{"formula": "wurtzite zinc oxide", "case": "substitutional phosphorus impurity at the oxygen site", "xc": "HSE06", "displacement of the P atom from the lattice site (charge +5) [Å]": 1.80, "displacement of the P atom from the lattice site (charge +3) [Å]": 2.30}